DFT results

Gd2WO6 (P2/c) by r²SCAN → 11 component of the elastic stiffness tensor in Voigt notation 238 GPa, 12 component of the elastic stiffness tensor in Voigt notation 104 GPa, 13 component of the elastic stiffness tensor in Voigt notation 108 GPa, 22 component of the elastic stiffness tensor in Voigt notation 293 GPa, 23 component of the elastic stiffness tensor in Voigt notation 115 GPa, 33 component of the elastic stiffness tensor in Voigt notation 251 GPa
Mg6Pt2In (Immm) by r²SCAN → volume per atom 20 Å³ per atom
Sr4Bi2N (Cmmm) by r2SCAN+rVV10 → computed band-gap energy 0.0 eV
VRh2Pt (P4/mmm) by r²SCAN → modulus of elasticity in shear 153 GPa, elastic modulus (E) 385 GPa, negative ratio of transverse to axial strain 0.26, ρ 13.5 g/cc, hydrostatic bulk modulus 266 GPa, universal elastic anisotropy index 0.32